{"compound": "the gas-phase reaction RhCp(C4H6) → Rh(C4H6) + Cp", "system": "C4H6: butadiene", "method": "a collision-limit estimate on ωB97M(2)//PBE0-D3(BJ)", "remark": "not checked against measurements; far from the other functionals", "upper-limit estimate of log10(k_∞ / s⁻¹) at T = 200 °C": -31.4, "upper-limit estimate of log10(k_∞ / s⁻¹) at T = 300 °C": -22.3, "upper-limit estimate of log10(k_∞ / s⁻¹) at T = 400 °C": -15.8}
{"compound": "HfO2 in the polar orthorhombic Pca2_1 structure with Al replacing 12.5% and Si replacing 6.25% of the cations, charge-balanced by vacancies on 3.12% of the O sites", "system": "unstressed, one Hf26Al4Si2O62 special quasi-random structure, single-domain, long axis labelled 1, positive 3 along the polarization relative to the fluorite parent phase", "method": "DFT (LDA)", "remark": "not checked against measurements", "elastic modulus C11 [GPa]": 301, "elastic modulus C22 [GPa]": 355, "elastic modulus C33 [GPa]": 356, "elastic modulus C23 [GPa]": 125, "elastic modulus C13 [GPa]": 126, "elastic modulus C12 [GPa]": 149}
{"compound": "amorphous InGaZnO4 quenched at 270 K/ps", "system": "O atom (bonded to 1 In and 2 Ga; 2.65 Å from the defect) at an O vacancy holding one H (charge +1; as H on metal; the missing O was bonded to 1 In, 1 Ga and 1 Zn; nearest metals Ga at 2.0 Å, In at 2.1 Å, Zn at 2.7 Å, In at 3.1 Å and Ga at 3.4 Å)", "method": "DFT (r2SCAN)", "remark": "such values missed their lab check; a learned potential made the glass", "¹⁷O quadrupole coupling constant (C_Q) [MHz]": 5.72, "η_Q": 0.84}
{"compound": "polar orthorhombic ZrO2 (space group 29) with cation-site Al at 6.25% and compensating O vacancies on 1.56% of the O sublattice", "system": "(001) film with ε_xx = ε_yy = +1% in the film plane, one Zr30Al2O63 SQS supercell, homogeneous reversal via space group Pbcm, O atoms traversing the cation planes", "method": "r2SCAN+rVV10", "remark": "not checked against measurements", "ferroelectric switching barrier [meV per formula unit]": 143.0, "energy of the polarization-reversed state with respect to the starting state, for a fixed dopant arrangement [meV per formula unit]": 14.7, "spontaneous polarisation along c, taken as half the switched charge [μC cm⁻²]": 74.9}
{"compound": "AlCl surface species on an Al3Ti(110) slab with aluminum termination", "method": "optB88-vdW//rev-vdW-DF2", "remark": "the same calculation in rev-vdW-DF2 missed its lab check", "adsorption energy E_ads (negative = bound) [eV]": -1.98, "formation energy E_f with respect to solid aluminum and gaseous HCl and H2 [eV]": -1.78}
{"compound": "TiO2:Al,Sb (rutile, 1 Al_Ti + 1 Sb_Ti in 16 f.u.)", "system": "lowest arrangement found, stress-free, space group Fmm2, the ideal rutile cell's axes a ≤ b", "method": "DFT-PBEsol", "remark": "the same calculation in r2SCAN+rVV10 missed its lab check; the cell is polar, so this may be a frozen ferroelectric's response; undoped rutile TiO2 comes out much too soft", "soft-mode frequency (E ∥ a) [cm^-1]": 47, "b-axis soft-mode frequency [cm^-1]": 47, "soft phonon frequency for polarization along c [cm^-1]": 52, "relative weight of the soft mode in the phonon part of the permittivity (E ∥ a)": 0.39, "fractional soft-mode contribution to ε_ion along b": 0.39, "soft-mode fraction of the ionic dielectric constant along c": 0.60}
{"compound": "α-cristobalite SiO2(101) with 4.9 single silanols per nm²", "system": "Ti atom (in Cl3H2HfO3Ti; bonded to 2 O and 3 Cl) of the adsorbed product of the step Hf-O-H* + TiCl4 → Hf-O-TiCl3* + HCl (earlier: HfCl4 binds at O-H and loses Cl as HCl, then H2O replaces the grafted group's Cl with OH, releasing HCl (three times)), coverage 0.61 per nm²", "method": "HSE06 ΔSCF on r2SCAN+rVV10 geometries", "remark": "its lab check passed, but had no case like this; its calibration, in a metal, may not carry over; the product may have lower forms; less sure for a transition metal in a compound", "E_B(Ti 2p3/2) (adsorbate-free surface E_vac = 0, calibrated to one experimental line) [eV]": 463.99}
{"compound": "hcp Ru asymmetric 77° GB (9 -5 -4 -3)/(-3 8 -5 -7) with interstitial O", "system": "position 35 in the MLIP stability order of 116 sites (most stable = 1), coverage of 1.09 solute atoms per nm²", "method": "RPBE", "remark": "not checked against measurements; the solute changed the boundary's structure; it moved off that site as it relaxed", "energy change on moving the solute from its most stable site in bulk Ru to this site (negative if bound) [eV]": -1.30}
{"compound": "substitutional Mg on the Ni site at the Σ5(310)[001] symmetric tilt grain boundary of CsCl-type NiAl", "system": "boundary loaded with 1.29 solute atoms per nm²", "method": "r2SCAN + Landauer transport", "remark": "this method missed its lab check on pure metals' clean boundaries; may not be converged", "solute-induced increase in specific grain boundary resistance [fΩ m²]": 0.088, "resistance-area product [fΩ m²]": 0.663, "⟨R⟩, average electron reflection probability [%]": 39.9, "areal Landauer conductance [×10¹⁵ S/m²]": 0.6015}
{"compound": "amorphous phase of In-Ga-Zn-O with 5:1:6 cation stoichiometry", "system": "O atom (bonded to 2 In and 1 Ga; 3.64 Å from the defect) at interstitial H (charge +1; as a hydroxyl; nearest metals Zn at 2.2 Å, Zn at 2.5 Å, In at 2.6 Å, In at 2.7 Å and Ga at 2.9 Å)", "method": "DFT (r2SCAN)", "remark": "such values missed their lab check; a learned potential made the glass", "¹⁷O quadrupole coupling constant (C_Q) [MHz]": 4.77, "η_Q": 0.66}
{"compound": "4-methylamino-3-penten-2-one adsorbed on bare Cu(111)", "system": "not dissociated, surface concentration 1.14E14 cm-2", "method": "r2SCAN+rVV10", "slab deformation energy [eV]": 0.07, "deformation energy of the adsorbate [eV]": 0.11, "interaction energy of adsorbate and substrate frozen in their adsorbed geometries [eV]": -1.34, "nonlocal dispersion contribution to the adsorption energy [eV]": -0.65}
{"compound": "SiHF* → SiH* + F* on the Si-terminated (10-11) surface of hexagonal MoSi2", "method": "optB88-vdW//rev-vdW-DF2", "remark": "the same calculation in rev-vdW-DF2 missed its lab check", "barrier height from the adsorbed reactant to the transition state [eV]": 0.44}
{"compound": "an α-In2Se3-type monolayer of Ga2S3", "system": "uniform polarization reversal at fixed lattice, starting with the fourfold metal below and sixfold above, s is the path length over all atoms", "method": "r2SCAN+rVV10", "remark": "not checked against measurements", "energy relative to the start at s = 2.01 Å [meV per 5-atom cell]": 92.1}
{"compound": "a shorted capacitor of tetragonal (P4mm) PbTiO3 (001) between Pt(001) electrodes", "system": "17 cation planes thick, ending in TiO2, at -3% biaxial strain, fcc Pt strained to fit the film, abrupt single-domain model, at the interface that the polarization points toward", "method": "r2SCAN+rVV10", "remark": "not checked against measurements", "number of contacts from film Ti to electrode Pt, normalized by interface area [per nm²]": 28.3, "length of the shortest contact between titanium in the film and platinum in the electrode [Å]": 2.89, "mean contact distance between the film's titanium and the electrode's platinum atoms [Å]": 2.89}
{"compound": "wurtzite AlN", "system": "Mn dopant on an Al site, 1 × 10^20 defects per cm^3, each with charge +2 and 2 unpaired electrons, no scattering by free carriers, mean over crystal directions", "method": "HSE06 (partly with r2SCAN force constants) + T-matrix and Boltzmann transport", "remark": "the same calculation in r2SCAN missed its lab check on dopants that give free carriers; the defect's scattering is probably a little low; leaves out scattering by the defect's spin or reorientation", "κ_L at 200 K [W/(m K)]": 313, "κ_L at 400 K [W/(m K)]": 142, "κ_L at 600 K [W/(m K)]": 95.5}
{"compound": "an adlayer of vtms on Al-terminated θ-CuAl2(001)", "system": "1.46 nm² cell, vtms: vinyltrimethylsilane, SiC5H12", "method": "rev-vdW-DF2", "remark": "the surface itself rearranges; a forced packing, past saturation", "WF at 3.4 per nm² [eV]": 4.11, "average Bader charge per adsorbate at a coverage of 3.4 nm⁻² [e]": -1.33, "WF at 4.1 per nm² [eV]": 4.01, "average Bader charge per adsorbate at a coverage of 4.1 nm⁻² [e]": -1.35, "WF at 5.5 per nm² [eV]": 3.80}
{"compound": "bare amorphous HfO2", "system": "top Hf atom (originally bonded to 5 O) carrying 1 Me2amd (the surface has 1 H on its O atoms; Me2amd = N,N'-dimethylacetamidinate), 1.19 nm² cell", "method": "r2SCAN+rVV10", "remark": "one patch of a glass that a learned potential made", "Bader atomic charge of Hf [e]": 2.70, "total ligand charge by Bader partitioning [e]": -0.59, "outward relaxation of the Hf atom [Å]": 0.31, "minimum bond length of the Hf atom to the surface [Å]": 2.07, "residual coordination number of the Hf atom to the surface": 5}
{"compound": "the reaction SiCl3N(CH3)2* → SiCl2N(CH3)2* + Cl* on Si-terminated CoSi2(111)", "method": "harmonic transition-state theory on RPBE//rev-vdW-DF2", "log10 of the site-normalized backward rate constant in s⁻¹ at unit coverages, 300 °C": -3.7, "log10 of the reactive uptake coefficient per gas-surface collision at T = 300 °C": -21.4}
{"compound": "B-Ta2O5", "system": "interstitial Au", "method": "r2SCAN with HSE06 band edges", "remark": "a lower state may be missing; spin-orbit coupling matters here, and is left out; less sure for a partly filled d or f shell; the host's gap is unsure", "E(3+/+) - E_VBM [eV]": 1.75, "E_CBM - E(3+/+) [eV]": 2.99}
{"compound": "the gas-phase dissociative electron attachment e⁻ + VO(NH2)2 → V(NH2)2⁻ + O", "method": "B2GP-PLYP-D3(BJ)//ωB97X-D3(BJ)", "remark": "not checked against measurements; a ground state's spin is unsure", "thermochemical threshold at 0 K [eV]": 6.76}
{"compound": "amorphous phase of In-Ga-Zn-O with 3:2:1 cation stoichiometry", "system": "Zn atom (neighbours O at 1.97, 2.00, 2.02, 2.08 and 2.10 Å; nearest metal Ga at 2.96 Å; 7.36 Å from the defect) at interstitial H (charge 0; as H on metal; nearest metals Ga at 1.8 Å, In at 2.0 Å, Zn at 2.4 Å, In at 2.5 Å and Ga at 2.8 Å)", "method": "HSE06 on r2SCAN geometries", "remark": "a learned potential made the glass; the structure isn't a minimum in HSE06; this form is never the stable one in HSE06", "s-like net spin within the atom's PAW radius [electrons]": -0.010, "on-site p spin magnetisation within the PAW radius [electrons]": -0.009, "d-orbital spin population in the atom's PAW sphere [electrons]": 0.068}
{"compound": "the gas-phase protolysis TaF5 + HCOOH → Ta(HCOO)F4 + HF", "method": "transition-state theory with Eckart tunneling on CCSD(T)//ωB97X-D3(BJ)", "remark": "the same calculation in ωB97M-V missed its lab check on rates; overstated, as the saddle lies below the reactants; its basis overbinds saddles with such heavy atoms, so the barrier is probably too low", "log10 k_HPL at 100 °C (k in cm³/molecule/s)": -13.0, "log10 k_HPL at 200 °C (k in cm³/molecule/s)": -13.4, "log10 k_HPL at 300 °C (k in cm³/molecule/s)": -13.5, "log10 k_HPL at 400 °C (k in cm³/molecule/s)": -13.6}
{"compound": "CsCl-type NiAl(110) / NaCl-type TaN(111) (15 atomic planes, Ta-terminated) / CsCl-type NiAl(110) junction", "system": "lowest layer named first, shared in-plane supercell holding 8:11:8 surface cells, peak strain 2.4%, angle between close-packed rows across the lower interface 8°, across the upper 8°", "method": "DFT (r2SCAN)", "remark": "an idealized interface; a layer is distorted or partly rebuilt; a lower structure may exist", "interfacial separation between TaN and the underlying NiAl [Å]": 2.28, "closest Al-N approach between the lower NiAl and the TaN [Å]": 3.56, "closest Al-Ta approach between the lower NiAl and the TaN [Å]": 2.64, "closest Ni-N approach between the lower NiAl and the TaN [Å]": 3.44, "closest Ni-Ta approach between the lower NiAl and the TaN [Å]": 2.48}
{"compound": "single Cu atom adsorbed on Au(111)", "method": "r2SCAN+rVV10", "remark": "this method missed its lab check on metal adatoms", "energy of adsorption from the free atom (negative for stable adsorption) [eV]": -3.052}
{"compound": "gas-phase reaction Hf(CH3O)3Cp + C6H5OH → Hf(OC6H5)(CH3O)2Cp + CH3OH", "system": "second reactant: a molecular model of a phenolic hydroxyl; surface modeled: an oxidised carbon mask, or a resist", "method": "transition-state theory with Eckart tunneling on ωB97M-V//ωB97X-D3(BJ)", "remark": "not checked against measurements; overstated, as the saddle lies below the reactants", "log10 k_HPL at 100 °C (k in cm³/molecule/s)": -14.2, "log10 k_HPL at 200 °C (k in cm³/molecule/s)": -14.7, "log10 k_HPL at 300 °C (k in cm³/molecule/s)": -15.1, "log10 k_HPL at 400 °C (k in cm³/molecule/s)": -15.3}
{"compound": "gaseous AlH(SH)", "system": "name: hydrido(sulfanyl)aluminium", "method": "ωB97M-V without VV10//ωB97X-D3(BJ)", "remark": "not checked against measurements", "isotropic static electronic polarizability [Å^3]": 9.11}
{"compound": "reaction CH3CH2CH2CH* → CH3CH2CH2C* + H* on Si-terminated ZrSi2(021) (axes c < a < b)", "method": "harmonic transition-state theory on r2SCAN+rVV10//rev-vdW-DF2", "remark": "the same calculation in rev-vdW-DF2 missed its lab check on barriers", "log10 of the forward rate constant in s⁻¹ at 200 °C": 5.0, "log10 of the forward rate constant in s⁻¹ at 300 °C": 6.4, "log10 of the forward rate constant in s⁻¹ at 400 °C": 7.4, "log10 of the site-normalized backward rate constant in s⁻¹ at unit coverages, 300 °C": 2.3}
{"compound": "the reaction SiOC(CH3)(CHC(CH3)(O))* → acac* + Si* on Co(0001)", "system": "acac: acetylacetonate", "method": "rev-vdW-DF2", "remark": "not checked against measurements", "ΔE_rxn (species adsorbed separately) [eV]": 0.03}
{"compound": "W(CH3)6 adsorbed on the W(110) surface", "method": "detailed balance with unit sticking on rev-vdW-DF2", "remark": "this method missed its lab check on binding energies", "log10 of the desorption rate constant in s⁻¹ at 200 °C": 7.5, "log10 of the desorption rate constant in s⁻¹ at 300 °C": 9.0, "log10 of the desorption rate constant in s⁻¹ at 400 °C": 10.0}
{"compound": "gas-phase reaction NbCp(CO)4 → NbCp(CO)3 + CO", "method": "ωB97M-V//PBE0-D3(BJ)", "remark": "not checked against measurements; unsure, as CCSD(T) disagrees; a ground state's spin is unsure", "molar enthalpy of reaction at 298 K [kJ/mol]": 162.9}
{"compound": "amorphous Ga-Zn oxide (Ga:Zn = 1:1)", "system": "Zn atom (bonded to 4 O; 2.88 Å from the defect) at an O vacancy (charge 0; the missing O was bonded to 2 Ga and 2 Zn; nearest metals Ga at 1.4 Å, Ga at 1.6 Å, Zn at 2.3 Å, Zn at 2.8 Å and Zn at 2.9 Å)", "method": "HSE06 on r2SCAN geometries", "remark": "such values missed their lab check; a learned potential made the glass", "nuclear quadrupole coupling constant C_Q of ⁶⁷Zn [MHz]": 29.0}
{"compound": "reaction Ti(C6H6)2(g) + Al(C2H5)3(g) → TiAl(s) + 3/2 C6H6(g) + 9/2 C2H4(g)", "method": "r2SCAN+rVV10//rev-vdW-DF2", "remark": "this method missed its lab check, putting depositions too far uphill", "reaction energy (electronic) [eV]": 2.57, "free energy change of the reaction at 200 °C, 1 bar of each gas [eV]": -0.35, "free energy change of the reaction at 300 °C, 1 bar of each gas [eV]": -0.91, "free energy change of the reaction at 400 °C, 1 bar of each gas [eV]": -1.47}